Simulation summary

Calculations on tetragonal ordered Hf0.5Zr0.5O2 (No. 119) (1/1 superlattice) with PBE0@PBE yield a computed VBM–CBM gap of 6.72 eV.
Calculations on trigonal TiSnS2TeSe (No. 156) (2/2 superlattice) with PBE+D3(BJ) yield an atomic volume of 22.9 Å³ per atom.
Calculations on NiSe (R3m) with DFT-PBEsol yield a computed VBM–CBM gap of 0.00 eV.
With PBE+D3(BJ), we obtain for a 2D sheet of ZrNBr (bilayer, 180° twist, Br on top of N) an EA of 4.61 eV.